formula	case	functional	remark	result
ligand exchange reaction [Co(H₂O)₆]²⁺ + C₅H₅N → [Co(C₅H₅N)(H₂O)₅]²⁺ + H₂O in water	ligand, in any protonation state: pyridine	ωB97M-V/SMD//B3LYP-D4 with no outer waters	this method missed its lab check; the method's mean absolute error on like measurements is 8.1 log units	common logarithm of the equilibrium binding constant at 25 °C 2.0; Δ_rG⦵(25 °C) -11.2 kJ mol⁻¹
stepwise complex formation equilibrium [VF₅(H₂O)] + F⁻ ⇌ [VF₆]⁻ + H₂O in aqueous medium	-	ωB97M-V/C-PCM//B3LYP-D4 with no outer waters	the same calculation in ωB97M-V/SMD missed its lab check	common logarithm of the equilibrium binding constant at 25 °C 24.8
complexation equilibrium [Cu(H₂O)₄]⁺ + C₃H₃N₂⁻ ⇄ [Cu(C₃H₄N₂)(OH)] + 3 H₂O in water	ligand, in any protonation state: pyrazole	r2SCAN-D4/SMD//B3LYP-D4 with 12 explicit outer waters	the same calculation in ωB97M-V/SMD missed its lab check; the method's mean absolute error on like measurements is 1.9 log units	common logarithm of the equilibrium binding constant at 25 °C 11.7
complex formation equilibrium [Fe(H₂O)₆]³⁺ + C₆H₄O₂²⁻ ⇄ [Fe(C₆H₄O₂)(H₂O)₄]⁺ + 2 H₂O in aqueous medium	ligand, in any protonation state: catecholate	r2SCAN-D4/SMD//B3LYP-D4 with 12 explicit outer waters	the same calculation in ωB97M-V/SMD missed its lab check; the method's mean absolute error on like measurements is 1.9 log units; a ligand is largely a radical, so the oxidation state is only formal	common logarithm of the equilibrium binding constant at 25 °C 24.4
aqueous-phase ligand exchange [Pd(H₂O)₄]²⁺ + CH₂N₅⁻ → [Pd(CH₃N₅)(OH)(H₂O)₂]⁺ + H₂O	ligand, in any protonation state: 5-aminotetrazolate	LC-ωPBE-D3(BJ)/SMD//B3LYP-D4 with no outer waters	the same calculation in ωB97M-V/SMD missed its lab check; the method's mean absolute error on like measurements is 8.8 log units	common logarithm of the equilibrium binding constant at 25 °C 20.3
aqueous-phase complex formation equilibrium [Cr(H₂O)₆]³⁺ + C₆H₄N₃⁻ ⇄ [Cr(C₆H₅N₃)(OH)(H₂O)₄]²⁺ + H₂O	ligand, in any protonation state: benzotriazole	ωB97M-V/C-PCM//B3LYP-D4 with no outer waters	the same calculation in ωB97M-V/SMD missed its lab check	common logarithm of the equilibrium binding constant at 25 °C 26.0
complexation equilibrium [Fe(C₂H₅NO₂)(OH)(H₂O)₄]²⁺ + C₂H₄NO₂⁻ ⇌ [Fe(C₂H₄NO₂)₂(H₂O)₂]⁺ + 3 H₂O in water	ligand, in any protonation state: glycinate	ωB97M-V/SMD//B3LYP-D4 with 12 explicit outer waters	this method missed its lab check; the method's mean absolute error on like measurements is 1.8 log units	common logarithm of the equilibrium binding constant at 25 °C 7.6; Δ_rG⦵(25 °C) -43.4 kJ mol⁻¹
ligand exchange reaction [Mn(H₂O)₆]²⁺ + NH₃ → [Mn(NH₃)(H₂O)₅]²⁺ + H₂O in water	-	ωB97M-V/SMD//B3LYP-D4 with 12 explicit outer waters	this method missed its lab check; the method's mean absolute error on like measurements is 1.8 log units	common logarithm of the equilibrium binding constant at 25 °C 3.8; Δ_rG⦵(25 °C) -21.9 kJ mol⁻¹
stepwise complex formation [PtCl₅(H₂O)]⁻ + Cl⁻ ⇌ [PtCl₆]²⁻ + H₂O in water	-	ωB97M-V/SMD//B3LYP-D4 with 12 explicit outer waters plus a DLPNO-CCSD(T) correction found without them	the same calculation in ωB97M-V/SMD missed its lab check; the method's mean absolute error on like measurements is 2.3 log units	common logarithm of the equilibrium binding constant at 25 °C 1.9
binding of C₂H₂N₃⁻ to [Cu(C₂H₃N₃)(OH)] in water to give [Cu(C₂H₂N₃)₂]⁻ and H₂O	ligand, in any protonation state: 1,2,4-triazole	DLPNO-CCSD(T)/CBS//B3LYP-D4 plus ωB97M-V/SMD solvation with no outer waters	the same calculation in ωB97M-V/SMD missed its lab check; the method's mean absolute error on like measurements is 9.5 log units	common logarithm of the equilibrium binding constant at 25 °C 11.2
anation of aqueous [Ni(H₂O)₆]²⁺ by Br⁻ yielding [NiBr(H₂O)₅]⁺ + H₂O	-	ωB97M-V/SMD//B3LYP-D4 with no outer waters	this method missed its lab check; the method's mean absolute error on like measurements is 8.1 log units	common logarithm of the equilibrium binding constant at 25 °C 6.6; Δ_rG⦵(25 °C) -37.7 kJ mol⁻¹
the aqueous equilibrium [Hg(H2O)6]²⁺ + SO4²⁻ ⇌ [Hg(SO4)(H2O)5] + H2O	ligand, in any protonation state: sulfate	PBE0-D3(BJ)/SMD//B3LYP-D4 with 12 explicit outer waters	the same calculation in ωB97M-V/SMD missed its lab check; the method's mean absolute error on like measurements is 2.2 log units	common logarithm of the equilibrium binding constant at 25 °C 2.2
aqueous-phase ligand exchange [Ru(H₂O)₆]²⁺ + C₃H₃N₂⁻ → [Ru(C₃H₄N₂)(OH)(H₂O)₄]⁺ + H₂O	ligand, in any protonation state: imidazole	r2SCAN-D4/SMD//B3LYP-D4 with 12 explicit outer waters	the same calculation in ωB97M-V/SMD missed its lab check; the method's mean absolute error on like measurements is 1.9 log units; a structure keeps a stray imaginary mode	common logarithm of the equilibrium binding constant at 25 °C 21.1
displacement of one H₂O from aqueous [Ga(H₂O)₆]³⁺ by S₂O₃²⁻ to form [Ga(S₂O₃)(H₂O)₅]⁺	ligand, in any protonation state: thiosulfate	ωB97M-V/SMD//B3LYP-D4 with 12 explicit outer waters plus a DLPNO-CCSD(T) correction found without them	the same calculation in ωB97M-V/SMD missed its lab check; the method's mean absolute error on like measurements is 2.3 log units	common logarithm of the equilibrium binding constant at 25 °C 1.9
displacement of one H₂O from aqueous [Y(H₂O)₈]³⁺ by C₆H₄O₂²⁻ to form [Y(C₆H₄O₂)(H₂O)₇]⁺	ligand, in any protonation state: catecholate	ωB97M-V/C-PCM//B3LYP-D4 with no outer waters	the same calculation in ωB97M-V/SMD missed its lab check	common logarithm of the equilibrium binding constant at 25 °C 40.3
[RuF₂(H₂O)₄]+ + F- = [RuF₃(H₂O)₃] + H₂O (aqueous)	-	ωB97M-V/C-PCM//B3LYP-D4 with no outer waters	the same calculation in ωB97M-V/SMD missed its lab check	common logarithm of the equilibrium binding constant at 25 °C 16.3
ligand substitution [Ga(H₂O)₆]³⁺ + C₆H₄NO₂⁻ → [Ga(C₆H₄NO₂)(H₂O)₄]²⁺ + 2 H₂O in water	ligand, in any protonation state: picolinate	r2SCAN-D4/SMD//B3LYP-D4 with no outer waters	the same calculation in ωB97M-V/SMD missed its lab check; the method's mean absolute error on like measurements is 8.8 log units	common logarithm of the equilibrium binding constant at 25 °C 19.6
complex formation equilibrium [Ru(H₂O)₆]³⁺ + C₂H₂O₂S²⁻ ⇄ [Ru(C₂H₂O₂S)(H₂O)₄]⁺ + 2 H₂O in aqueous medium	ligand, in any protonation state: thioglycolate	PBE0-D3(BJ)/SMD//B3LYP-D4 with 12 explicit outer waters	the same calculation in ωB97M-V/SMD missed its lab check; the method's mean absolute error on like measurements is 2.2 log units	common logarithm of the equilibrium binding constant at 25 °C 25.9
the aqueous equilibrium [Zn(H2O)6]²⁺ + C5H5N ⇌ [Zn(C5H5N)(H2O)5]²⁺ + H2O	ligand, in any protonation state: pyridine	ωB97M-V/SMD//B3LYP-D4 with 12 explicit outer waters	this method missed its lab check; the method's mean absolute error on like measurements is 1.8 log units	common logarithm of the equilibrium binding constant at 25 °C 3.5; Δ_rG⦵(25 °C) -20.0 kJ mol⁻¹
the aqueous equilibrium [Ru(HO2)(H2O)5]²⁺ + HO2⁻ ⇌ [Ru(HO2)2(H2O)4]⁺ + H2O	ligand, in any protonation state: peroxide	ωB97M-V/C-PCM//B3LYP-D4 with no outer waters	the same calculation in ωB97M-V/SMD missed its lab check	common logarithm of the equilibrium binding constant at 25 °C 31.1
ligand exchange reaction [Cu(H₂O)₆]²⁺ + N₂H₄ → [Cu(N₂H₄)(H₂O)₅]²⁺ + H₂O in water	ligand, in any protonation state: hydrazine	r2SCAN-D4/SMD//B3LYP-D4 with 12 explicit outer waters	the same calculation in ωB97M-V/SMD missed its lab check; the method's mean absolute error on like measurements is 1.9 log units	common logarithm of the equilibrium binding constant at 25 °C 5.7
complexation equilibrium [Pb(H₂O)₆]²⁺ + C₂H₂N₃⁻ ⇌ [Pb(C₂H₂N₃)(H₂O)₃]⁺ + 3 H₂O in water	ligand, in any protonation state: 1,2,4-triazole	ωB97M-V/C-PCM//B3LYP-D4 with no outer waters	the same calculation in ωB97M-V/SMD missed its lab check	common logarithm of the equilibrium binding constant at 25 °C 10.8
complexation equilibrium [Ni(C₂H₄NO₂)(H₂O)₄]⁺ + C₂H₄NO₂⁻ ⇄ [Ni(C₂H₄NO₂)₂(H₂O)₂] + 2 H₂O in water	ligand, in any protonation state: glycinate	ωB97M-V/C-PCM//B3LYP-D4 with no outer waters	the same calculation in ωB97M-V/SMD missed its lab check	common logarithm of the equilibrium binding constant at 25 °C 14.0
complex formation equilibrium [Al(H₂O)₆]³⁺ + C₇H₄O₃²⁻ ⇄ [Al(C₇H₄O₃)(H₂O)₄]⁺ + 2 H₂O in aqueous medium	ligand, in any protonation state: salicylate	LC-ωPBE-D3(BJ)/SMD//B3LYP-D4 with no outer waters	the same calculation in ωB97M-V/SMD missed its lab check; the method's mean absolute error on like measurements is 8.8 log units	common logarithm of the equilibrium binding constant at 25 °C 35.0